formula; case; method; remark; initial-state oxygen 1s core-electron binding energy minus its mean value in the film without defects [eV]; ΔE_B(O 1s, initial state) with respect to the same site in the defect-free cell [eV]
Ga-Zn-O in the amorphous phase (Ga:Zn at. ratio 1:1); "O atom (bonded to 2 Ga and 1 Zn; 3.29 Å from the defect) at an O vacancy with one H 2.4 Å away (charge -1; as H on metal; the missing O was bonded to 1 Ga and 2 Zn; the metals nearest to the vacant site are Ga at 1.4 Å, Zn at 1.6 Å, Zn at 1.7 Å, Ga at 3.3 Å and Ga at 3.4 Å)"; r²SCAN; "not checked against measurements; a learned potential made the glass; metals trap two of the electrons; without the cell's charged background, about 0.2 eV higher per unit of positive charge; with the core hole its sign may differ"; 0.15; 0.04
Ga-Zn-O in the amorphous phase (Ga:Zn at. ratio 2:1); "O atom (bonded to 2 Ga and 1 Zn; 3.20 Å from the defect) at an O vacancy (charge +2; the missing O was bonded to 2 Ga and 1 Zn; nearest metals Zn at 2.6 Å, Zn at 3.0 Å, Ga at 3.1 Å, Ga at 3.2 Å and Ga at 3.6 Å)"; r²SCAN; "not checked against measurements; a learned potential made the glass; without the cell's charged background, about 0.2 eV higher per unit of positive charge; with the core hole its sign may differ"; 1.05; 0.29
a-In–Ga–Zn–O with cation ratio In:Ga:Zn = 1:4:1; "O atom (bonded to 2 Ga and 1 Zn; 3.33 Å from the defect) at interstitial H (charge -1; as H on metal; nearest metals Zn at 1.8 Å, In at 1.9 Å, Ga at 2.9 Å, Zn at 2.9 Å and In at 3.1 Å)"; r²SCAN; "not checked against measurements; a learned potential made the glass; usually not the lowest form at this charge; without the cell's charged background, about 0.2 eV higher per unit of positive charge; with the core hole its sign may differ"; -0.15; -0.03
In-Ga-O in the amorphous phase (In:Ga at. ratio 2:1); "O atom (bonded to 2 In and 2 Ga; 3.10 Å from the defect) at an O vacancy (charge +2; the missing O was bonded to 2 In and 1 Ga; nearest metals In at 2.2 Å, In at 2.2 Å, Ga at 2.9 Å, In at 3.1 Å and Ga at 3.2 Å)"; r²SCAN; "not checked against measurements; a learned potential made the glass; without the cell's charged background, about 0.2 eV higher per unit of positive charge; with the core hole its sign may differ"; 0.28; 0.04
amorphous In-Zn oxide (In:Zn = 2:1); "O atom (bonded to 3 In and 1 Zn; to 3 In without the defect; 1.71 Å from the defect) at interstitial H (charge +1; as a hydroxyl; nearest metals Zn at 2.3 Å, Zn at 2.4 Å, In at 2.7 Å, Zn at 2.9 Å and In at 2.9 Å)"; r²SCAN; "not checked against measurements; a learned potential made the glass; without the cell's charged background, about 0.2 eV higher per unit of positive charge; with the core hole its sign may differ"; 0.19; 0.18
a-In–Ga–Zn–O with cation ratio In:Ga:Zn = 3:1:1; "O atom (bonded to 2 In and 1 Ga; 3.98 Å from the defect) at an O vacancy with one H 2.8 Å away (charge -1; as H on metal; the missing O was bonded to 3 In and 1 Ga; the metals nearest to the vacant site are Ga at 1.4 Å, In at 2.0 Å, In at 2.5 Å, In at 3.6 Å and Ga at 3.9 Å)"; r²SCAN; "not checked against measurements; a learned potential made the glass; metals trap two of the electrons, and in HSE06 such forms are almost never as stable as charge +1; without the cell's charged background, about 0.2 eV higher per unit of positive charge; with the core hole its sign may differ"; 0.43; 0.15
amorphous InGaZnO4 of low density (5.53 g/cm³); "O atom (bonded to 2 In and 1 Ga; 2.76 Å from the defect) at an O vacancy holding two H (charge 0; as two H on metals; the missing O was bonded to 3 In and 1 Ga; nearest metals Ga at 1.9 Å, In at 2.3 Å, In at 2.4 Å, In at 2.8 Å and Zn at 3.3 Å)"; r²SCAN; "not checked against measurements; a learned potential made the glass; includes a lasting rearrangement of the glass; with the core hole its sign may differ"; -0.22; 0.01
In-Zn-O in the amorphous phase (In:Zn at. ratio 1:5); "O atom (bonded to 1 In and 3 Zn; 3.59 Å from the defect) at an O vacancy (charge +2; the missing O was bonded to 4 Zn; nearest metals Zn at 1.9 Å, Zn at 2.2 Å, Zn at 2.5 Å, Zn at 2.5 Å and Zn at 3.3 Å)"; r²SCAN; "not checked against measurements; a learned potential made the glass; without the cell's charged background, about 0.2 eV higher per unit of positive charge; with the core hole its sign may differ"; -0.01; -0.06
In-Ga-O in the amorphous phase (In:Ga at. ratio 1:5); "O atom (bonded to 3 Ga; 3.72 Å from the defect) at interstitial H (charge -1; as H on metal; nearest metals Ga at 1.6 Å, Ga at 1.9 Å, Ga at 2.6 Å, Ga at 2.9 Å and Ga at 3.0 Å)"; r²SCAN; "not checked against measurements; a learned potential made the glass; usually not the lowest form at this charge; without the cell's charged background, about 0.2 eV higher per unit of positive charge; with the core hole its sign may differ"; -0.68; -0.13
Ga-Zn-O in the amorphous phase (Ga:Zn at. ratio 1:5); "O atom (bonded to 1 Ga and 3 Zn; 3.79 Å from the defect) at an O vacancy (charge +2; the missing O was bonded to 4 Zn; nearest metals Zn at 1.9 Å, Zn at 2.0 Å, Zn at 2.3 Å, Zn at 2.4 Å and Ga at 2.9 Å)"; r²SCAN; "not checked against measurements; a learned potential made the glass; without the cell's charged background, about 0.2 eV higher per unit of positive charge; with the core hole its sign may differ"; 0.01; -0.17
In-Ga-O in the amorphous phase (In:Ga at. ratio 1:1); "O atom (bonded to 1 In and 2 Ga; 3.58 Å from the defect) at an O vacancy (charge +2; the missing O was bonded to 1 In and 2 Ga; nearest metals Ga at 1.8 Å, In at 1.9 Å, Ga at 2.9 Å, Ga at 3.2 Å and In at 3.7 Å)"; r²SCAN; "not checked against measurements; a learned potential made the glass; without the cell's charged background, about 0.2 eV higher per unit of positive charge; with the core hole its sign may differ"; 0.44; 0.01
amorphous In-Ga-Zn oxide (In:Ga:Zn = 2:1:1); "O atom (bonded to 1 In and 2 Ga; to 2 In and 2 Ga without the defect; 2.29 Å from the defect) at interstitial H (charge -1; as a hydroxyl; nearest metals In at 2.4 Å, Ga at 2.5 Å, In at 2.8 Å, In at 2.8 Å and In at 3.2 Å)"; r²SCAN; "not checked against measurements; a learned potential made the glass; it may ionize in a larger cell; metals trap two of the electrons, and in HSE06 such forms are almost never as stable as charge +1; includes a lasting rearrangement of the glass; without the cell's charged background, about 0.2 eV higher per unit of positive charge; with the core hole its sign may differ"; -0.01; -0.43
a-In–Ga–Zn–O with cation ratio In:Ga:Zn = 3:2:1; "O atom (bonded to 2 In and 2 Ga; 2.58 Å from the defect) at an O vacancy holding one H (charge +1; as H on metal; the missing O was bonded to 1 In, 2 Ga and 1 Zn; nearest metals Ga at 1.8 Å, In at 2.0 Å, Ga at 2.6 Å, Zn at 3.1 Å and Ga at 3.2 Å)"; r²SCAN; "not checked against measurements; a learned potential made the glass; without the cell's charged background, about 0.2 eV higher per unit of positive charge; with the core hole its sign may differ"; 0.41; -0.03
amorphous In-Ga-Zn oxide (In:Ga:Zn = 1:3:2); "O atom (bonded to 3 Ga; 2.55 Å from the defect) at an O vacancy with one H 2.6 Å away (charge -1; as H on metal; the missing O was bonded to 1 Ga and 3 Zn; the metals nearest to the vacant site are Ga at 1.5 Å, Zn at 1.7 Å, Zn at 1.8 Å, Zn at 3.0 Å and Ga at 3.3 Å)"; r²SCAN; "not checked against measurements; a learned potential made the glass; metals trap two of the electrons, and in HSE06 such forms are almost never as stable as charge +1; without the cell's charged background, about 0.2 eV higher per unit of positive charge; with the core hole its sign may differ"; -0.19; 0.16
amorphous Ga-Zn oxide (Ga:Zn = 1:2); "O atom (bonded to 2 Ga; to 2 Ga and 1 Zn without the defect; 1.49 Å from the defect) at interstitial H (charge +1; as a hydroxyl; nearest metals Ga at 2.3 Å, Zn at 2.4 Å, Ga at 2.4 Å, Ga at 2.6 Å and Zn at 2.7 Å)"; r²SCAN; "not checked against measurements; a learned potential made the glass; without the cell's charged background, about 0.2 eV higher per unit of positive charge; with the core hole its sign may differ"; -0.33; 0.00
amorphous Ga2O3; "O atom (bonded to 3 Ga; 3.93 Å from the defect) at interstitial H (charge -1; as a hydroxyl; nearest metals Ga at 2.4 Å, Ga at 2.5 Å, Ga at 2.8 Å, Ga at 3.0 Å and Ga at 3.0 Å)"; r²SCAN; "not checked against measurements; a learned potential made the glass; metals trap two of the electrons; includes a lasting rearrangement of the glass; without the cell's charged background, about 0.2 eV higher per unit of positive charge; with the core hole its sign may differ"; -0.20; -0.17